Calculations on interstitial F at the ⟨a+c⟩ mixed TD in GaN (space group P63mc) (b = 1/3⟨11-23⟩, line direction [0001], slip plane (1-100), lowest-energy core found, one defect every 10.4 Å along the line) with HSE06 on r2SCAN geometries (remark: not checked against measurements) yield a thermodynamically stable defect charge state at the core, midgap Fermi level of 0.00 e, a most stable charge state in the bulk with the Fermi level at mid-gap of -1 e, a charge transition level ε(+2/0) at the dislocation core, relative to the bulk VBM of 1.51 eV, a charge transition level ε(0/-1) at the dislocation core, relative to the bulk VBM of 1.75 eV, a charge transition level ε(+3/+2) in the bulk, relative to the VBM of 0.51 eV and a charge transition level ε(+2/-1) in the bulk, relative to the VBM of 0.94 eV.

With B2GP-PLYP-D3(BJ)//ωB97X-D3(BJ), we obtain for dissociative electron capture by Ir(OH) in the gas phase to form Ir⁻ and OH (remark: not checked against measurements) a thermochemical onset at 0 K of 1.81 eV.